Calculated properties

CaPt3ZnAl (P2/m); DFT-r2SCAN; average distance from the Pt site to its first coordination shell: 2.833 Å